First-principles data

At the PET-OMat-S (machine-learned potential) level, PtCoSi2 (space group No. 31) shows a formation energy of -0.59 eV/atom.
According to r²SCAN0, cadmoselite (CdSe) has a calculated bandgap of 2.70 eV. When it is measured, the band gap is 1.7 eV (bulk).
According to DFT-r2SCAN, tetragonal SrHfO3 has a calculated bandgap of 4.59 eV. Experiment gives SrHfO3 (cubic perovskite, Pm-3m) a band gap of 6.1 eV.
At the GW (G0W0@PBE) level, cubic perovskite SrSnO3 shows a calculated bandgap of 3.15 eV. In the lab, SrSnO3 (Pnma) shows a band gap of 4.16 eV.
According to PET-MAD-S 1.6 (machine-learned potential), InGa3As2Sb2 (space group No. 156) (+0.8% (0001) biaxial strain) has an E_strained − E_unstrained of 1.200 meV per atom and a direction-averaged in-plane stress σ_ip (positive for tension) of 0.872 GPa.
According to DFT-PBEsol, AlGaV2Se8 (space group C2) (+0.75% biaxial strain in the (001) plane) has an average volume per atom of 25.4 Å3/atom.
According to DFT-PBE, pyrochlore Lu2Ge2O7 (remark: doubtful: it includes the strain energy of another functional's geometry) has a formation energy of -2.51 eV/atom.
According to DFT-PBEsol, a two-dimensional crystal of InS has a CBM depth below vacuum of 4.48 eV.
According to MS2, In2AlPAs2 (space group No. 8) (at 8 GPa) has a calculated E_g (direct) of 1.506 eV.
According to PBE0, SnSi3 (space group No. 115) (+3% (001) biaxial strain) has a calculated bandgap of 1.54 eV.
According to PET-MAD-S 1.6+D3(BJ) (machine-learned potential), In2Al2P3Sb (space group Amm2) (Ima2 order) has a polycrystalline shear modulus in the Voigt-Reuss-Hill approximation of 31.80 GPa, an E_VRH of 82.20 GPa, an ω_max(Γ) of the simulation cell of 418.8 1/cm, a ΔE relative to the Cmm2 configuration of 10.86 meV per atom, a Hill-averaged Poisson ratio of 0.293 and an empirically predicted hardness H_V of 4.801 GPa.
At the DFT-PBEsol level, BaNi2GeAs (space group No. 12) (uniaxial [010] strain of +1%) shows an average volume per atom of 19.6 Å3/atom.
According to DFT-PBE, SnSiO4 (space group No. 150) has a formation energy of -1.96 eV/atom.
According to revPBE, BaCaTi2O6 (space group Cmcm) has a formation energy of -3.13 eV/atom.
At the DFT (LDA) level, Mo2Re2SSe7 (space group No. 156) shows a DOS within ~0.4 eV of E_F of 0.592 states/eV per atom.
According to DFT-PBE, Y3In2N5 (space group R-3m) has an average volume per atom of 14.0 Å3/atom.